Calculated properties

1. SrCo(SeO4)2 (R-3): r²SCAN+U shifted to the HSE06 gap n(0) 1.83, electronic contribution to the dielectric constant 3.36, refractive index at 589 nm 1.86, long-wavelength Δn 0.053, Δn(589 nm) 0.057, ν_d 42
2. Mg2(SO3)(SO4) (P-1): r²SCAN shifted to the HSE06 gap n(0) 1.60, electronic contribution to the dielectric constant 2.55, refractive index at 589 nm 1.61, long-wavelength Δn 0.088, Δn(589 nm) 0.092, ν_d 65
3. Ca5CrN5 (C2/m): r²SCAN shifted to the HSE06 gap n(0) 3.08, electronic contribution to the dielectric constant 9.50, refractive index at 589 nm 2.61, long-wavelength Δn 0.810, Δn(589 nm) 0.777, direct absorption onset at α = 1 μm⁻¹ 0.77 eV
4. AgInSnTe4 (I-4): r²SCAN+rVV10 shifted to the HSE06 gap n(0) 3.20, electronic contribution to the dielectric constant 10.2, refractive index at 589 nm 4.21, long-wavelength Δn 0.014, Δn(589 nm) 0.045, direct absorption onset at α = 1 μm⁻¹ 1.36 eV
5. LiAgMgF4 (Imma): r²SCAN shifted to the HSE06 gap n(0) 1.49, electronic contribution to the dielectric constant 2.21, refractive index at 589 nm 1.50, long-wavelength Δn 0.021, Δn(589 nm) 0.023, ν_d 59
6. AuPa(PO4)2 (C2/m): r²SCAN shifted to the HSE06 gap with spin–orbit coupling n(0) 1.71, electronic contribution to the dielectric constant 2.93, refractive index at 589 nm 1.76, long-wavelength Δn 0.043, Δn(589 nm) 0.069, direct absorption onset at α = 1 μm⁻¹ 2.70 eV
7. CuCrO2 (C2/m): r²SCAN+U shifted to the HSE06 gap n(0) 2.40, electronic contribution to the dielectric constant 5.75, refractive index at 589 nm 2.53, long-wavelength Δn 0.201, Δn(589 nm) 0.259, ν_d 14
8. Fr2TlScBr6 (Fm-3m): r²SCAN+rVV10 shifted to the HSE06 gap n(0) 1.89, electronic contribution to the dielectric constant 3.56, refractive index at 589 nm 1.94, ν_d 21, direct absorption onset at α = 1 μm⁻¹ 4.15 eV, computed blueshift of the absorption onset from the bandgap 0.18 eV
9. KBi(SO4)Cl2 (P212121): r²SCAN shifted to the HSE06 gap n(0) 1.78, electronic contribution to the dielectric constant 3.18, refractive index at 589 nm 1.82, long-wavelength Δn 0.054, Δn(589 nm) 0.066, ν_d 31
10. LiAgS4O14 (P-1): r²SCAN shifted to the HSE06 gap n(0) 1.89, electronic contribution to the dielectric constant 3.59, refractive index at 589 nm 2.34, long-wavelength Δn 0.555, Δn(589 nm) 1.280, direct absorption onset at α = 1 μm⁻¹ 2.34 eV
11. C4H8Br4STe (P-1): r²SCAN+rVV10 shifted to the HSE06 gap n(0) 2.20, electronic contribution to the dielectric constant 4.86, refractive index at 589 nm 2.44, long-wavelength Δn 0.093, Δn(589 nm) 0.158, direct absorption onset at α = 1 μm⁻¹ 2.71 eV
12. BaMn2PN (Cmcm): r²SCAN shifted to the HSE06 gap n(0) 3.18, electronic contribution to the dielectric constant 10.1, refractive index at 589 nm 3.58, long-wavelength Δn 0.457, Δn(589 nm) 0.501, direct absorption onset at α = 1 μm⁻¹ 1.19 eV